Calculated properties

atomic B adsorbate/Rh(111) system was studied in rev-vdW-DF2, where its closest B(ads)–Rh(surf) contact equals 1.97 Å.